Simulation summary

Formula	Space group	Case	Functional	Remark	Result	observed
CdInAlO₄	No. 160	-	DFT (PBEsol)	-	mass per unit volume 6.148 g/cc; average nearest-neighbor distance ⟨dNN⟩ 1.997 angstrom; lattice parameter a 3.321 angstrom; unit-cell edge length c 27.00 angstrom; Cd-site bond length averaged over the 4 nearest neighbours 2.155 angstrom	-
AuMnAs	No. 129	-	DFT (PBE)	not the ground state	mass per unit volume 10.07 g/cc; average nearest-neighbor distance ⟨dNN⟩ 2.596 angstrom; lattice parameter a 3.765 angstrom; unit-cell edge length c 7.604 angstrom; Au-site bond length averaged over the 12 nearest neighbours 2.988 angstrom	-
NiSnSe	P213	-	DFT (PBE)	-	mass per unit volume 7.466 g/cc; average nearest-neighbor distance ⟨dNN⟩ 2.500 angstrom; lattice parameter a 6.110 angstrom; Ni-site bond length averaged over the 6 nearest neighbours 2.528 angstrom	-
HfGe₃O₈	No. 3	-	DFT (PBEsol)	-	mass per unit volume 7.328 g/cc; average nearest-neighbor distance ⟨dNN⟩ 1.878 angstrom; lattice parameter a 4.546 angstrom; b 5.348 angstrom; unit-cell edge length c 4.894 angstrom; angle between the a and c axes of the conventional cell 92.91 degrees	-
InGa₂Al₃As₆	No. 6	-	DFT (r2SCAN)	-	mass per unit volume 4.582 g/cc; average nearest-neighbor distance ⟨dNN⟩ 2.464 angstrom; lattice parameter a 7.032 angstrom; b 4.064 angstrom; unit-cell edge length c 9.953 angstrom; angle between the a and c axes of the conventional cell 90.01 degrees	-
Ge₂SSe	No. 129	-	DFT (PBEsol)	-	mass per unit volume 5.242 g/cc; average nearest-neighbor distance ⟨dNN⟩ 2.671 angstrom; lattice parameter a 3.862 angstrom; unit-cell edge length c 10.89 angstrom; Ge-site bond length averaged over the 6 nearest neighbours 2.728 angstrom	-
Ge2Sc2Te5	P-3m1	P-3m1 order with 0% unlike pairs	rev-vdW-DF2	-	mass per unit volume 5.843 g/cc; average nearest-neighbor distance ⟨dNN⟩ 2.870 angstrom; lattice parameter a 4.095 angstrom; unit-cell edge length c 34.17 angstrom	-
Cd₂SnGeO₆	No. 146	-	DFT (PBEsol)	-	mass per unit volume 7.491 g/cc; average nearest-neighbor distance ⟨dNN⟩ 1.984 angstrom; lattice parameter a 5.407 angstrom; unit-cell edge length c 13.45 angstrom; Cd-site bond length averaged over the 3 nearest neighbours 2.183 angstrom	-
InGa₂AlSb₄	No. 1	P1 order with 56% unlike pairs	DFT (r2SCAN)	-	mass per unit volume 5.220 g/cc; average nearest-neighbor distance ⟨dNN⟩ 2.680 angstrom; lattice parameter a 8.844 angstrom; b 9.882 angstrom; unit-cell edge length c 9.890 angstrom	-
V₂SSeTe₂	No. 8	-	rVV10	-	mass per unit volume 5.674 g/cc; average nearest-neighbor distance ⟨dNN⟩ 2.517 angstrom; lattice parameter a 26.44 angstrom; b 3.473 angstrom; unit-cell edge length c 6.003 angstrom; angle between the a and c axes of the conventional cell 96.19 degrees	-
CSi7	Cm	-	DFT (PBEsol)	-	mass per unit volume 2.522 g/cc; average nearest-neighbor distance ⟨dNN⟩ 2.128 angstrom; lattice parameter a 12.13 angstrom; b 3.627 angstrom; unit-cell edge length c 6.341 angstrom; angle between the a and c axes of the conventional cell 100.1 degrees	-
Mg₂SSe	No. 8	-	DFT (PBEsol)	-	mass per unit volume 2.731 g/cc; average nearest-neighbor distance ⟨dNN⟩ 2.480 angstrom; lattice parameter a 15.00 angstrom; b 4.120 angstrom; unit-cell edge length c 9.729 angstrom; angle between the a and c axes of the conventional cell 104.4 degrees	-
TaNbW₂Si₈	No. 65	Cmmm order with 50% unlike pairs	DFT (PBEsol)	-	mass per unit volume 8.609 g/cc; average nearest-neighbor distance ⟨dNN⟩ 2.630 angstrom; lattice parameter a 4.577 angstrom; b 7.984 angstrom; unit-cell edge length c 18.29 angstrom	-
ReMoS₂Se₂	No. 6	-	PBE+D3(BJ)	-	mass per unit volume 7.669 g/cc; average nearest-neighbor distance ⟨dNN⟩ 2.425 angstrom; lattice parameter a 5.576 angstrom; b 3.165 angstrom; unit-cell edge length c 12.37 angstrom; angle between the a and c axes of the conventional cell 90.21 degrees	-
rock salt indium arsenide	-	-	DFT (PBEsol)	-	mass per unit volume 6.994 g/cc; average nearest-neighbor distance ⟨dNN⟩ 2.824 angstrom; lattice parameter a 5.648 angstrom; As-site bond length averaged over the 6 nearest neighbours 2.824 angstrom	InAs (F-43m): density = 5.672 g/cm³ (single crystal, 293 K)
magnesium chloride	No. 136	-	DFT (PBEsol)	-	mass per unit volume 2.446 g/cc; average nearest-neighbor distance ⟨dNN⟩ 2.477 angstrom; lattice parameter a 5.911 angstrom; unit-cell edge length c 3.700 angstrom; Cl-site bond length averaged over the 3 nearest neighbours 2.495 angstrom	MgCl2 (rhombohedral, R-3m): density = 2.32 g/cm³